Calculated properties

We ran HSEsol on the (0001) surface of Zr3In (P63/mmc) (10.3 Å film) (remark: doubtful: it includes the strain energy of another functional's geometry) and found that its surface energy is 1.85 J/m^2. We ran r²SCAN on a Ba2LaAu(110) slab (P4mm, No. 99) (13.8 Å film) and found that its surface energy is 0.44 J/m^2.